[r²SCAN] C11b MoSi2, Mo vacancy (V_Mo) (remark: not checked against measurements): lowest principal value of the elastic dipole (positive if it expands the crystal) = -5.4 eV, middle principal value of the elastic dipole (positive if it expands the crystal) = -5.4 eV, highest principal value of the elastic dipole (positive if it expands the crystal) = -1.2 eV
[r²SCAN] hexagonal gallium nitride, technetium replacing gallium, global-minimum configuration found for each charge state (remark: not checked against measurements): lowest principal value of the elastic dipole (positive if it expands the crystal) (charge 0) = 3.0 eV, middle principal value of the elastic dipole (positive if it expands the crystal) (charge 0) = 5.7 eV, highest principal value of the elastic dipole (positive if it expands the crystal) (charge 0) = 5.7 eV
[DD-r2SCAN] quartz (SiO2) [P3221, No. 154], Cu interstitial (Cu_i), in its lowest form at each charge (remark: a doubtful state; not checked against measurements): lowest principal value of the elastic dipole (positive if it expands the crystal) (charge -1, Fermi level at the valence band top) = -0.8 eV, middle principal value of the elastic dipole (positive if it expands the crystal) (charge -1, Fermi level at the valence band top) = 11.7 eV, highest principal value of the elastic dipole (positive if it expands the crystal) (charge -1, Fermi level at the valence band top) = 13.1 eV
[r²SCAN] sinoite (Si2N2O), vacancy–O defect pair (V_N–O_N), in its lowest form at each charge (remark: not checked against measurements): lowest principal value of the elastic dipole (positive if it expands the crystal) (charge -2, Fermi level at the valence band top) = -11.3 eV, middle principal value of the elastic dipole (positive if it expands the crystal) (charge -2, Fermi level at the valence band top) = 8.4 eV, highest principal value of the elastic dipole (positive if it expands the crystal) (charge -2, Fermi level at the valence band top) = 24.6 eV
[DD-r2SCAN] AlN, N–Si defect pair (N_i–Si_Al), in its lowest form at each charge (remark: not checked against measurements): lowest principal value of the elastic dipole (positive if it expands the crystal) (charge +1, Fermi level at the valence band top) = 1.5 eV, middle principal value of the elastic dipole (positive if it expands the crystal) (charge +1, Fermi level at the valence band top) = 7.6 eV, highest principal value of the elastic dipole (positive if it expands the crystal) (charge +1, Fermi level at the valence band top) = 20.4 eV
[HSE] diamond cubic Si [Fd-3m], Al on Si's site next to interstitial O, in its lowest form at each charge: lowest principal value of the elastic dipole (positive if it expands the crystal) (charge +1, Fermi level at the valence band top) = -9.3 eV, middle principal value of the elastic dipole (positive if it expands the crystal) (charge +1, Fermi level at the valence band top) = 11.3 eV, highest principal value of the elastic dipole (positive if it expands the crystal) (charge +1, Fermi level at the valence band top) = 13.8 eV
[HSE] wurtzite ZnO [P63mc], Cu on Zn's site next to a vacancy of Zn, in its lowest form at each charge (remark: not checked against measurements): lowest principal value of the elastic dipole (positive if it expands the crystal) (charge 0) = 0.6 eV, middle principal value of the elastic dipole (positive if it expands the crystal) (charge 0) = 2.1 eV, highest principal value of the elastic dipole (positive if it expands the crystal) (charge 0) = 3.7 eV
[DD-r2SCAN] beta-Si3N4 [P63/m], Ag on Si's site, in its lowest form at each charge (remark: the supercell may bias an open shell's anisotropy; not checked against measurements): lowest principal value of the elastic dipole (positive if it expands the crystal) (charge -1, Fermi level at the valence band top) = 13.2 eV, middle principal value of the elastic dipole (positive if it expands the crystal) (charge -1, Fermi level at the valence band top) = 21.1 eV, highest principal value of the elastic dipole (positive if it expands the crystal) (charge -1, Fermi level at the valence band top) = 29.4 eV
[DD-r2SCAN] monoclinic Ga2O3, Mo-on-Ga substitution (Mo_Ga), in its lowest form at each charge (remark: the supercell may bias an open shell's anisotropy; not checked against measurements): lowest principal value of the elastic dipole (positive if it expands the crystal) (charge +1, Fermi level at the valence band top) = 4.9 eV, middle principal value of the elastic dipole (positive if it expands the crystal) (charge +1, Fermi level at the valence band top) = 6.0 eV, highest principal value of the elastic dipole (positive if it expands the crystal) (charge +1, Fermi level at the valence band top) = 8.4 eV
[RPBE] epsilon-CoSi, Mg-on-Co substitution (Mg_Co) (remark: not checked against measurements): lowest principal value of the elastic dipole (positive if it expands the crystal) = 10.3 eV, middle principal value of the elastic dipole (positive if it expands the crystal) = 10.3 eV, highest principal value of the elastic dipole (positive if it expands the crystal) = 14.5 eV
[r²SCAN] CuAu-I ordered GaInAs2, H–vacancy defect pair (H_i–V_Ga), an ordered alloy, in its lowest form at each charge (remark: not checked against measurements): lowest principal value of the elastic dipole (positive if it expands the crystal) (charge 0) = -4.2 eV, middle principal value of the elastic dipole (positive if it expands the crystal) (charge 0) = -3.8 eV, highest principal value of the elastic dipole (positive if it expands the crystal) (charge 0) = 0.9 eV
[RPBE] rock-salt TiC, vacancy–B defect pair (V_C–B_C), in the lowest form on its migration path (remark: a rival form or path lies close; not checked against measurements): lowest principal value of the elastic dipole (positive if it expands the crystal) = 4.0 eV, middle principal value of the elastic dipole (positive if it expands the crystal) = 4.6 eV, highest principal value of the elastic dipole (positive if it expands the crystal) = 5.8 eV
[HSE] 3C-SiC [F-43m, No. 216], Pt interstitial (Pt_i), in the lowest form on its migration path (remark: not checked against measurements): lowest principal value of the elastic dipole (positive if it expands the crystal) (charge 0) = 19.8 eV, middle principal value of the elastic dipole (positive if it expands the crystal) (charge 0) = 26.1 eV, highest principal value of the elastic dipole (positive if it expands the crystal) (charge 0) = 45.1 eV
[HSE] corundum (Al2O3), Ga interstitial (Ga_i), in the lowest form on its migration path (remark: a rival form or path lies close; not checked against measurements): lowest principal value of the elastic dipole (positive if it expands the crystal) (charge +3, Fermi level at the valence band top) = 9.1 eV, middle principal value of the elastic dipole (positive if it expands the crystal) (charge +3, Fermi level at the valence band top) = 11.0 eV, highest principal value of the elastic dipole (positive if it expands the crystal) (charge +3, Fermi level at the valence band top) = 53.0 eV
[HSEsol] InGaZnO4 [P2/m], Li on Zn's site next to Si on Ga's site, with its cations ordered, in its lowest form at each charge (remark: the supercell may bias an open shell's anisotropy; not checked against measurements): lowest principal value of the elastic dipole (positive if it expands the crystal) (charge +1, Fermi level at the valence band top) = -10.5 eV, middle principal value of the elastic dipole (positive if it expands the crystal) (charge +1, Fermi level at the valence band top) = -4.3 eV, highest principal value of the elastic dipole (positive if it expands the crystal) (charge +1, Fermi level at the valence band top) = 4.3 eV
[r²SCAN] C [Fd-3m], interstitial C next to interstitial H, in its lowest form at each charge: lowest principal value of the elastic dipole (positive if it expands the crystal) (charge -1, Fermi level at the valence band top) = 19.0 eV, middle principal value of the elastic dipole (positive if it expands the crystal) (charge -1, Fermi level at the valence band top) = 21.4 eV, highest principal value of the elastic dipole (positive if it expands the crystal) (charge -1, Fermi level at the valence band top) = 71.8 eV
[r²SCAN] ZrHfO4 [Pc, No. 7], H–C defect pair (H_i–C_O), an ordered alloy, in its lowest form at each charge (remark: not checked against measurements): lowest principal value of the elastic dipole (positive if it expands the crystal) (charge -3, Fermi level at the valence band top) = 5.5 eV, middle principal value of the elastic dipole (positive if it expands the crystal) (charge -3, Fermi level at the valence band top) = 18.2 eV, highest principal value of the elastic dipole (positive if it expands the crystal) (charge -3, Fermi level at the valence band top) = 24.8 eV
[r²SCAN] GaAs, vacancy–P defect pair (V_As–P_As), in the lowest form on its migration path (remark: this method missed its lab check): lowest principal value of the elastic dipole (positive if it expands the crystal) (charge -1, Fermi level at the valence band top) = -18.6 eV, middle principal value of the elastic dipole (positive if it expands the crystal) (charge -1, Fermi level at the valence band top) = -18.4 eV, highest principal value of the elastic dipole (positive if it expands the crystal) (charge -1, Fermi level at the valence band top) = -4.2 eV
[r²SCAN] GaP, vacancy–Si defect pair (V_Ga–Si_Ga), in the lowest form on its migration path (remark: not checked against measurements): lowest principal value of the elastic dipole (positive if it expands the crystal) (charge -2, Fermi level at the valence band top) = -9.8 eV, middle principal value of the elastic dipole (positive if it expands the crystal) (charge -2, Fermi level at the valence band top) = -9.2 eV, highest principal value of the elastic dipole (positive if it expands the crystal) (charge -2, Fermi level at the valence band top) = -8.0 eV
[HSEsol] zircon-type HfSiO4, Ge-on-Hf substitution (Ge_Hf), in its lowest form at each charge (remark: not checked against measurements): lowest principal value of the elastic dipole (positive if it expands the crystal) (charge -2, Fermi level at the valence band top) = 16.0 eV, middle principal value of the elastic dipole (positive if it expands the crystal) (charge -2, Fermi level at the valence band top) = 16.0 eV, highest principal value of the elastic dipole (positive if it expands the crystal) (charge -2, Fermi level at the valence band top) = 19.0 eV
[r²SCAN] cubic In2O3, Tc-on-In substitution (Tc_In), in its lowest form at each charge (remark: the supercell may bias an open shell's anisotropy; not checked against measurements): lowest principal value of the elastic dipole (positive if it expands the crystal) (charge +2, Fermi level at the valence band top) = -4.0 eV, middle principal value of the elastic dipole (positive if it expands the crystal) (charge +2, Fermi level at the valence band top) = -3.5 eV, highest principal value of the elastic dipole (positive if it expands the crystal) (charge +2, Fermi level at the valence band top) = -3.1 eV
[RPBE] Ru, Pt at a substitutional site (Pt_Ru) (remark: the same calculation in PBEsol missed its lab check): lowest principal value of the elastic dipole (positive if it expands the crystal) = 2.8 eV, middle principal value of the elastic dipole (positive if it expands the crystal) = 2.8 eV, highest principal value of the elastic dipole (positive if it expands the crystal) = 3.7 eV
[GGA-PBEsol] cubic Y2O3, Ga interstitial (Ga_i), in the lowest form on its migration path (remark: a rival form or path lies close; not checked against measurements): lowest principal value of the elastic dipole (positive if it expands the crystal) (charge +1, Fermi level at the valence band top) = 6.4 eV, middle principal value of the elastic dipole (positive if it expands the crystal) (charge +1, Fermi level at the valence band top) = 6.4 eV, highest principal value of the elastic dipole (positive if it expands the crystal) (charge +1, Fermi level at the valence band top) = 16.9 eV
[HSE] argutite (GeO2), vacancy–Si defect pair (V_Ge–Si_Ge), in the lowest form on its migration path (remark: a rival form or path lies close; not checked against measurements): lowest principal value of the elastic dipole (positive if it expands the crystal) (charge -4, Fermi level at the valence band top) = 3.7 eV, middle principal value of the elastic dipole (positive if it expands the crystal) (charge -4, Fermi level at the valence band top) = 8.6 eV, highest principal value of the elastic dipole (positive if it expands the crystal) (charge -4, Fermi level at the valence band top) = 13.2 eV
[HSEsol] MgO, H–vacancy defect pair (H_i–V_Mg), in its lowest form at each charge (remark: the supercell may bias an open shell's anisotropy; not checked against measurements): lowest principal value of the elastic dipole (positive if it expands the crystal) (charge +1, Fermi level at the valence band top) = 0.1 eV, middle principal value of the elastic dipole (positive if it expands the crystal) (charge +1, Fermi level at the valence band top) = 3.3 eV, highest principal value of the elastic dipole (positive if it expands the crystal) (charge +1, Fermi level at the valence band top) = 3.9 eV
[DD-r2SCAN] anatase TiO2 [I41/amd], Zn on Ti's site, in its lowest form at each charge (remark: not checked against measurements): lowest principal value of the elastic dipole (positive if it expands the crystal) (charge -2, Fermi level at the valence band top) = 3.1 eV, middle principal value of the elastic dipole (positive if it expands the crystal) (charge -2, Fermi level at the valence band top) = 9.3 eV, highest principal value of the elastic dipole (positive if it expands the crystal) (charge -2, Fermi level at the valence band top) = 9.3 eV
[HSE] monoclinic ZrO2, Mg-on-Zr substitution (Mg_Zr), in its lowest form at each charge (remark: not checked against measurements): lowest principal value of the elastic dipole (positive if it expands the crystal) (charge 0) = -6.4 eV, middle principal value of the elastic dipole (positive if it expands the crystal) (charge 0) = -3.0 eV, highest principal value of the elastic dipole (positive if it expands the crystal) (charge 0) = 4.5 eV
[HSE] monoclinic HfO2 [P21/c], C on O's site next to F on O's site, in its lowest form at each charge (remark: not checked against measurements): lowest principal value of the elastic dipole (positive if it expands the crystal) (charge -1, Fermi level at the valence band top) = 5.7 eV, middle principal value of the elastic dipole (positive if it expands the crystal) (charge -1, Fermi level at the valence band top) = 6.5 eV, highest principal value of the elastic dipole (positive if it expands the crystal) (charge -1, Fermi level at the valence band top) = 12.8 eV
[GGA-PBEsol] θ-TaN [P-6m2, No. 187], H interstitial (H_i), in the lowest form on its migration path (remark: not checked against measurements): lowest principal value of the elastic dipole (positive if it expands the crystal) = 0.8 eV, middle principal value of the elastic dipole (positive if it expands the crystal) = 7.1 eV, highest principal value of the elastic dipole (positive if it expands the crystal) = 7.1 eV
[GGA-PBEsol] hcp Co [P63/mmc, No. 194], vacancy–Ru defect pair (V_Co–Ru_Co), in the lowest form on its migration path (remark: a rival form or path lies close; the same calculation in RPBE missed its lab check): lowest principal value of the elastic dipole (positive if it expands the crystal) = -2.1 eV, middle principal value of the elastic dipole (positive if it expands the crystal) = -1.5 eV, highest principal value of the elastic dipole (positive if it expands the crystal) = 0.8 eV
[RPBE] alpha-Ti [P63/mmc], In on Ti's site next to a vacancy of Ti, in the lowest form on its migration path (remark: a rival form or path lies close; the same calculation in PBEsol missed its lab check): lowest principal value of the elastic dipole (positive if it expands the crystal) = -2.5 eV, middle principal value of the elastic dipole (positive if it expands the crystal) = -1.1 eV, highest principal value of the elastic dipole (positive if it expands the crystal) = -0.4 eV
[r²SCAN] alpha-BeO, vacancy–vacancy defect pair (V_O–V_O), in its lowest form at each charge (remark: not checked against measurements): lowest principal value of the elastic dipole (positive if it expands the crystal) (charge 0) = -5.6 eV, middle principal value of the elastic dipole (positive if it expands the crystal) (charge 0) = -4.8 eV, highest principal value of the elastic dipole (positive if it expands the crystal) (charge 0) = -4.8 eV